Calculated properties

## gaseous ClO2F, name: fluorodioxochlorine
ωB97M-V without VV10//ωB97X-D3(BJ) results
dipole moment: 1.79 D

## 8-layer stack of BN in Ab Bc Ca Ab Bc Ca Ab Bc stacking, sites lettered from the bottom, anions in capitals
r2SCAN+rVV10 results
remark: not checked against measurements
valence band maximum at the K point with respect to the top-surface vacuum level: -5.228 eV
contribution of layer 1 from the bottom to the valence band maximum: 100 %
contribution of layer 2 from the bottom to the valence band maximum: 0.00 %
contribution of layer 3 from the bottom to the valence band maximum: 0.00 %
contribution of layer 4 from the bottom to the valence band maximum: 0.00 %
contribution of layer 5 from the bottom to the valence band maximum: 0.00 %

## non-crystalline Ga-Zn oxide with Ga and Zn in a 1:2 molar ratio
r²SCAN results
remark: a learned potential made the glass
fraction of 2-fold coordinated O atoms: 0 %
fraction of 3-fold coordinated O atoms: 49 %
fraction of 4-fold coordinated O atoms: 51 %
fraction of 5-fold coordinated O atoms: 0 %

## Si, S_Si-Te_Si complex, charge 0, atom: S with 3 Si at 2.31 Å, part of the defect
HSE06 ΔSCF on r2SCAN geometries results
remark: such values missed their lab check, which had only other elements; one k-point can split like atoms by about 0.3 eV; less sure, as charge may have moved towards the hole
S 2p XPS chemical shift vs. S on the Si site (q = 0): -0.76 eV

## gaseous AlMe2Et⁻, doublet, anion of: ethyldimethylaluminium
ωB97X-D3(BJ) results
remark: the ion is at best metastable
ZPVE: 3.646 eV

## Nb on free-standing 1L h-BN with a V_B whose 3 under-coordinated rim atoms are replaced by O, at the transition state for passing through
r2SCAN+rVV10 results
atom–sheet distance, measured from the sheet's mid-plane: 0.08 Å
QB(Nb): 1.45 e
m_Hirshfeld(Nb): 0.80 Bohr magnetons
net spin magnetization: 1 Bohr magnetons
closest Nb–O distance: 1.93 Å
closest Nb–B distance: 2.12 Å

## gas-phase dissociation MoCl3(NEtMe) → MoCl2(NEtMe) + Cl
r2SCAN-D4//ωB97X-D3(BJ) results
remark: not checked against measurements
0 K bond dissociation energy: 3.62 eV

## gas-phase fragmentation pathway [ScF]⁺ → [F]⁺ + Sc
ωB97M-V//ωB97X-D3(BJ) results
remark: not checked against measurements
0 K dissociation energy: 17.08 eV

## gaseous NbI5 in the saturated vapor over solid Nb2I10, molecular crystal, space group P-1, 1 formula unit per primitive cell
PBE0-D4//rev-vdW-DF2 results
remark: the same calculation in rev-vdW-DF2 missed its lab check on differences between like compounds; melting and decomposition are ignored; the crystal's vibrations may need more k-points
mol. frac. at temp. where VP is 1 Torr: 1

## Al surface vacancy on Al/Li-terminated L1_2-Al3Li(111), top atoms shifted to the lowest form found in the cut's own cell
RPBE results
remark: not checked against measurements; its lowest form is Al vacancy plus Li on Al's site plus Al on Li's site; a lower form of the defect may exist; this form of the face wouldn't be stable in equilibrium
effective formation energy at 300 °C relative to the stoichiometric bulk crystal: 0.30 eV

## loss of one H atom from adsorbed CHCHCO to the Co(0001) surface, leaving CCHCO* and H*
RPBE//rev-vdW-DF2 results
Ea from the adsorbed reactant: 0.63 eV

## Nd-doped monoclinic ZrO2 (P21/c) with Nd on 6.25% of cation sites and charge-compensating vacancies on 1.56% of O sites, clamped to the polar phase's (001) plane at +2% biaxial strain, in its own lowest orientation, one quasi-random Zr30Nd2O63 cell
r2SCAN+rVV10 results
volumetric mass density: 5.845 g/cm^3
effective polar phonon frequency: 336 1/cm

## amorphous ternary oxide containing gallium and zinc in a mole ratio of 1 to 5, O atom (bonded to 1 Ga and 3 Zn; 3.28 Å from the defect) at an O vacancy (charge 0; the missing O was bonded to 4 Zn; nearest metals Zn at 1.4 Å, Zn at 1.9 Å, Zn at 1.9 Å, Ga at 3.3 Å and Zn at 3.5 Å)
LAK on r2SCAN geometries results
remark: such values missed their lab check; a learned potential made the glass
¹⁷O quadrupole coupling C_Q (eQV_zz/h): 2.14 MHz

## NbC [Fm-3m], cleavage on the (100) plane, cut between atomic planes 2.24 Å apart, with Nb and C outermost on both sides
r²SCAN results
cleavage stress σ at an opening of 1.05 Å (unrelaxed): 17.2 GPa
cleavage stress σ at an opening of 1.4 Å (unrelaxed): 10.4 GPa
cleavage stress σ at an opening of 1.9 Å (unrelaxed): 5.12 GPa
cleavage stress σ at an opening of 2.6 Å (unrelaxed): 2.20 GPa
cleavage stress σ at an opening of 3.6 Å (unrelaxed): 0.71 GPa

## interstitial Se inside the layer of free-standing monolayer InSe
dielectric-dependent range-separated hybrid r2SCAN results
remark: the defect holds the carrier little better than the perfect sheet does; a charge is only barely stable; such values missed their lab check
charge-state transition level (+1/+2) referenced to the VBM: 0.33 eV
charge-state transition level (+1/+2) under the CBM: 2.85 eV
vacuum-aligned ε(+2/+1): -6.62 eV

## one Al atom on free-standing monolayer 1H-MoS2 with one S vacancy in the upper face, at the transition state for passing through
r2SCAN+rVV10 results
E_def(sheet): 6.83 eV

## R3m InGaZnO4 with Zr substituted for 4% of the Ga atoms (4.9×10²⁰ cm⁻³), crystal with Ga and Zn in separate layers, periodic array of neutral dopants, at the undoped r2SCAN lattice, no spin-orbit coupling
r²SCAN results
remark: the same calculation in HSE06 missed its lab check
absorption-edge blueshift of the pristine host in the rigid-band approximation (RBA) at equivalent electron doping: 0.794 eV
m*e,opt of the undoped host in the RBA at matched carrier density: 0.354 m_e
unscreened free-carrier plasma energy from rigid filling of the undoped host's conduction bands to the same electron concentration: 1.38 eV

## wurtzite AlN with Ca on 16.7% of the cation sites and Ti on 16.7% of the cation sites, stress-free, one quasi-random Al32Ca8Ti8N48 cell, uniform polarization reversal through the layered hexagonal structure
HSE06 on r2SCAN+rVV10 geometries results
remark: not checked against measurements
ferroelectric switching barrier: 174.6 meV per formula unit

## bare Mo(110) surface, butyltrihydroxysilane adsorbed, 1.12 nm² cell
r2SCAN+rVV10 results
molecular adsorption energy (negative if bound): -2.02 eV

## gas-phase dissociative electron attachment e⁻ + ZnEt(OSiMe3) → Zn(OSiMe3) + C2H5⁻
PBE0-D3(BJ)//ωB97X-D3(BJ) results
remark: not checked against measurements
Eth (thermochemical, 0 K): 3.28 eV

## gaseous [(ZnBr2)2]⁺, doublet, cation of: zinc dibromide dimer
ωB97X-D3(BJ) results
highest Br Hirshfeld spin population: 0.57

## (0001)-oriented wurtzite AlN between short-circuited titanium-terminated TiN(111) electrodes, 12 cation planes thick, rock-salt TiN strained to fit the film, abrupt single-domain model, planes counted from the interface that the polarization points away from
r2SCAN+rVV10 results
remark: not checked against measurements
average Bader charge of the cations in cation plane 1: 2.39 e
average Bader charge of the cations in cation plane 2: 2.40 e
average Bader charge of the cations in cation plane 3: 2.40 e
average Bader charge of the cations in cation plane 4: 2.40 e
average Bader charge of the cations in cation plane 5: 2.40 e
average Bader charge of the cations in cation plane 6: 2.40 e

## second transition state (TS2) on the pathway in which H2PO4⁻ attacks Si(OH)2F-OSiH3 (a cluster representing SiO2) in water and breaks its Si–O bond, 3 further explicit waters, etchant at 1 mol/L, associative path; at this point: H transfer
ωB97M-V/SMD//B3LYP-D4 results
WBI of the Si–O bond to the leaving group: 0.40
IAO charge on the central Si atom: 1.92 e
leaving O atom charge (IAO): -0.91 e

## gas-phase dissociative electron attachment e⁻ + SiH2(NEt2) → SiH2 + NEt2⁻
ωB97M-V//ωB97X-D3(BJ) results
remark: not checked against measurements
Eth (thermochemical, 0 K): 2.14 eV

## CuAl2 [I4/mcm], free-standing 0.75 nm thick (101) film, 12 atomic layers, both faces Al-terminated and cut 0.34 Å above the next Cu layer, 300 K, current along [1-1-1], by projection on atomic spheres
r²SCAN results
relative contribution of atomic layer 1 from the top (aluminum) to the ballistic conductance: 5.6 %
relative contribution of atomic layer 2 from the top (copper) to the ballistic conductance: 14.4 %
relative contribution of atomic layer 3 from the top (aluminum) to the ballistic conductance: 5.2 %
relative contribution of atomic layer 4 from the top (aluminum) to the ballistic conductance: 5.3 %
relative contribution of atomic layer 5 from the top (copper) to the ballistic conductance: 14.1 %
relative contribution of atomic layer 6 from the top (aluminum) to the ballistic conductance: 5.5 %

## iodine-assisted abstraction NH3* + I* → NH2* + HI* on Ni-terminated δ-Ni2Si(100) (axes b < a < c)
optB88-vdW//rev-vdW-DF2 results
remark: not checked against measurements
surface reaction energy ΔE, each adsorbate in its own cell: 1.64 eV

## nitrogen substituting for oxygen in amorphous indium gallium zinc oxide (In:Ga:Zn = 1:1:4), at an O site originally bonded to Ga at 1.82 Å, Zn at 1.90 Å, Zn at 1.94 Å
r²SCAN results
remark: a learned potential made the glass; not checked against measurements, and a related check on crystals missed; one site in one model
ΔE for filling V_O with ½N2 (q = 0 → -1, EF = E_CBM, negative if favorable): 0.40 eV
ΔE for filling V_O with ½N2 (q = +2 → -1, EF = E_CBM, negative if favorable): 0.25 eV

## sublimation Ga2(C6H9F3NO)2(Me)4(s) → Ga2(C6H9F3NO)2(Me)4(g) (C6H9F3NO has SMILES CC(C)(C)N=C([O-])C(F)(F)F), molecular crystal, space group P21/c, 2 formula units per primitive cell, hypothetical packing copied from the Al analogue, an ordered model of a disordered crystal
rev-vdW-DF2 results
remark: this method missed its lab check on differences between like compounds; this functional's sublimation energies depend on the pseudopotentials
static sublimation energy without vibrational contributions: 123.6 kJ/mol
subl. enthalpy (298 K, ΔE_static − 2RT approximation): 118.7 kJ/mol
cohesive energy of the crystal relative to unrelaxed molecules: 130.6 kJ/mol
negative of the intramolecular strain energy in the crystal: -7.0 kJ/mol

## (110) MgO/BeO superlattice in the rock-salt structure, 4 and 2 cation planes in turn, stress-free, space group P21, pseudocubic axes a ≤ b
PBEsol results
remark: not checked against measurements
unit-cell dimension a: 3.894 Å
length of lattice vector b: 4.288 Å
c-axis lattice constant: 4.357 Å
V/Z: 18.16 Å³
largest departure of a unit-cell angle from 90°: 3.2 deg

## bixbyite In2O3 [Ia-3], Cu_In, charge +1, spin 3/2, on the In site with 6 O at a mean 2.18 Å, about C1 symmetry, nucleus: In with 5 O at 2.09 to 2.18 Å, 3.49 Å from the atom with the most spin
HSE06 results
remark: the ground state is unsure
quadrupolar coupling constant CQ of ¹¹⁵In: -143 MHz
electric field gradient asymmetry parameter: 0.87
local spin population from Voronoi analysis: -0.007 electrons
spin-up minus spin-down s occupation in the atom's PAW sphere: -0.010 electrons
p contribution to the site's PAW-sphere spin magnetisation: -0.009 electrons
d-projected spin magnetization within the atom's PAW sphere: 0.008 electrons

## RuSi [Pm-3m], Al_Si
PBEsol + defect scattering theory results
remark: not checked against measurements; may not be converged with the cell's size
dρ_0/dc (c → 0): 0.635 μΩ cm per at.%

## gaseous La(tBu)Cl2, name: (tert-butyl)dichlorolanthanum
ωB97M-V//ωB97X-D3(BJ) results
remark: not checked against measurements
vertical ionization energy: 7.77 eV
adiabatic ionisation potential (AIP) for forming the rearranged cation: 6.94 eV
EA_v: 0.82 eV
AEA: 0.94 eV
E(neutral) − E(anion) at the anion's equilibrium geometry: 1.01 eV